DFT results

We ran PET-OMat-S (machine-learned potential) on RbK₂InCl₄ (#10) and found that its bulk elastic modulus is 17 GPa.